Calculated properties

| formula | symmetry | case | theory | remark | surface energy [J m⁻²] |
|---|---|---|---|---|---|
| WMo5 | P2/m | (100) face, thickness t = 8.2 Å | EAM (force field) | - | 2.83 |
| TiCd | P4/nmm | (100) surface, 7.2 Å film | r²SCAN | doubtful: it includes the strain energy of another functional's geometry | 1.57 |
| LaYO3 | P3m1 | (11-20) surface, 7.6 Å film | SevenNet-l3i5+D3(BJ) (machine-learned potential) | - | 1.28 |
| ordered Ta0.25Nb0.75O2 | Cmmm | (010) face, thickness t = 10.4 Å | PBEsol | - | 1.08 |